Relaxed structures from a DFT study of the reaction NH3* → NH2* + H* on Mo(321) precovered with 14.4 NH per nm²

They can include metastable forms and reference structures, such as a clean host or a free molecule. Learned potentials proposed many of the starting structures, and made any amorphous part.

A slab (H16Mo66N16), relaxed in rev-vdW-DF2 with the first 30 atoms held:
98
Lattice="9.9571 0 0 -1.9914 11.1768 0 0 0 25" pbc="T T F"
Mo 0 0 6
Mo 7.966 1.863 6
Mo 5.974 3.726 6
Mo 3.983 5.588 6
Mo 1.991 7.451 6
Mo 0 9.314 6
Mo 2.987 0.532 6.841
Mo 0.996 2.395 6.841
Mo 8.961 4.258 6.841
Mo 6.97 6.121 6.841
Mo 4.978 7.983 6.841
Mo 2.987 9.846 6.841
Mo 5.974 1.065 7.683
Mo 3.983 2.927 7.683
Mo 1.991 4.79 7.683
Mo 0 6.653 7.683
Mo 7.966 8.516 7.683
Mo 5.974 10.379 7.683
Mo 8.961 1.597 8.525
Mo 6.97 3.46 8.525
Mo 4.978 5.322 8.525
Mo 2.987 7.185 8.525
Mo 0.996 9.048 8.525
Mo -0.996 10.911 8.525
Mo 3.983 0.266 9.366
Mo 1.991 2.129 9.366
Mo 0 3.992 9.366
Mo 7.966 5.854 9.366
Mo 5.974 7.717 9.366
Mo 3.983 9.58 9.366
Mo 6.95 0.811 10.189
Mo 4.966 2.682 10.183
Mo 2.979 4.547 10.176
Mo 0.987 6.398 10.193
Mo -1.011 8.264 10.189
Mo 6.948 10.123 10.19
Mo -0.011 1.318 11.038
Mo 7.971 3.181 11.04
Mo 5.979 5.05 11.039
Mo 3.978 6.92 11.047
Mo -0.012 10.642 11.044
Mo 1.98 8.785 11.054
Mo 4.977 0.04 11.924
Mo 2.993 1.904 11.888
Mo 1.013 3.746 11.898
Mo -0.994 5.612 11.908
Mo 6.963 7.48 11.922
Mo 4.975 9.343 11.92
Mo 8.032 0.471 12.817
Mo 6.061 2.35 12.793
Mo 4.089 4.251 12.776
Mo 2.09 6.106 12.765
Mo 0.072 7.948 12.79
Mo 8.039 9.795 12.812
Mo 0.954 1.173 13.614
Mo 8.912 3.009 13.61
Mo 6.961 4.891 13.617
Mo 4.99 6.763 13.617
Mo 2.963 8.623 13.631
Mo 0.963 10.518 13.629
N 7.322 1.698 14.288
N 5.268 3.491 14.28
Mo 1.744 3.712 14.349
N 3.166 5.248 14.329
N 1.294 7.234 14.275
N -0.62 9.16 14.274
N 7.341 11.021 14.285
Mo 3.751 1.856 14.485
Mo -0.253 5.558 14.461
Mo 5.732 0.003 14.62
Mo 7.74 7.438 14.618
Mo 5.735 9.3 14.621
N 2.271 0.58 15.104
N 0.333 2.457 15.091
N 8.278 4.24 15.091
N 6.274 6.096 15.1
N 4.26 7.953 15.097
N 2.262 9.848 15.101
H 7.277 1.769 15.314
H 5.395 3.622 15.292
H 3.383 5.625 15.261
H 1.264 7.382 15.294
H -0.652 9.19 15.303
H 7.302 11.058 15.313
N 4.873 1.253 15.993
N -0.913 6.688 15.96
N 6.965 8.606 16.004
N 4.943 10.486 16
H 2.043 0.356 16.08
H 0.099 2.273 16.072
H 8.034 4.069 16.074
H 6.026 5.903 16.079
H 4.052 7.769 16.086
H 2.016 9.634 16.076
H 4.524 0.92 16.9
H 8.77 6.403 16.909
H 6.98 8.618 17.03
H 4.949 10.528 17.025
